According to DFT (r2SCAN), ScPdAgGa (F-43m, no. 216) has an ε2^inter(0.5 eV) of 71, an ε2^inter(0.75 eV) of 30, an ε2^inter(1 eV) of 15, an ε2^inter(1.25 eV) of 33, an ε2^inter(1.5 eV) of 25 and an ε2^inter(2 eV) of 8.0.